We ran RPBE + transition-state theory with a kT/h prefactor on O vacancy close to the Si(110)/SiO2 interface (5.0 Å into the amorphous SiO2 from interface 1, total charge 0, reaction: Si-Si + a free H atom → Si• + H-Si, or a bridge of H) (remark: one path at one site in one model; not checked against measurements) and found that its log10 of the zero-point-corrected forward rate per second (at 125 °C) is 3.4, its log10 of the zero-point-corrected forward rate per second (at 400 °C) is 7.5, its log10 of the zero-point-corrected reverse rate per second (at 125 °C) is -11.7 and its log10 of the zero-point-corrected reverse rate per second (at 400 °C) is -1.4.